DFT results

| Formula | Case | Functional | Remark | Result |
|---|---|---|---|---|
| hydroxylated m-HfO2(-111) with terminal and bridging OH coverages of 2.3 and 2.3 nm⁻² | surface Hf atom (bonded to 6 O, and to O of the adsorbate; 1.6 Å below the adsorbate-free surface's top heavy atom) beside intact adsorbed (3-aminopropyl)triethoxysilane, coverage 0.76 per nm² | r2SCAN ΔSCF on r2SCAN+rVV10 geometries | its lab check passed, but had no case like this; partly dissociated, with a bond stretched by over 18%; a bond of the surface opens; less sure for a transition metal in a compound | Hf 4f7/2 binding energy shift relative to the substrate peak -0.14 eV; Hf 4f7/2 XPS shift due to initial-state effects, measured from the substrate's own peak -0.21 eV; final-state contribution to the Hf 4f7/2 core-level shift relative to the substrate peak 0.07 eV |
| (101) surface of α-cristobalite SiO2 with a single-silanol density of 4.9 nm⁻² | Hf atom (in C6H20HfN3O3Zr; bonded to 3 O, and to 2 O of the surface) of the adsorbed product of the step Hf-O-H* + Zr(NMe2)4 → Hf-O-Zr(NMe2)3* + HNMe2 (earlier: HfCl4 binds at O-H and loses Cl as HCl, then H2O replaces the grafted group's Cl with OH, releasing HCl (three times)), coverage 0.61 per nm² | PBEsol ΔSCF on r2SCAN+rVV10 geometries | not checked against measurements; the product may have lower forms; less sure, as electrons probably drifted into a level that the hole pulls down; less sure for a transition metal in a compound | Hf 4f7/2 chemical shift referenced to the hafnium atom bonded to 4 Cl in the free HfCl4 molecule -1.84 eV |
| Si(100)-(2×1):H with H–Si–Si–H dimers | Hf atom (in HfI3; bonded to 3 I, and to Si of the surface) of the adsorbed product of the step Si-H* + HfI4 → Si-HfI3* + HI, coverage 0.85 per nm² | PBEsol ΔSCF on r2SCAN+rVV10 geometries | not checked against measurements; the product may have lower forms; less sure, as electrons probably drifted into a level that the hole pulls down; less sure for a transition metal in a compound | Hf 4f7/2 chemical shift referenced to the hafnium atom bonded to 4 I in the free HfI4 molecule -1.91 eV |
| amorphous Al2O3 bearing 7.2 OH groups per square nanometer | Hf atom (bonded to 4 I, and to 3 O of the surface) of intact adsorbed HfI4, coverage 0.90 per nm² | PBEsol ΔSCF on r2SCAN+rVV10 geometries | not checked against measurements; one small patch, and a learned potential made the glass; the surface is metastable, as it has a lower form; a bond of the surface opens; less sure for a transition metal in a compound | Hf 4f7/2 chemical shift referenced to the hafnium atom bonded to 4 I in the free HfI4 molecule -1.53 eV |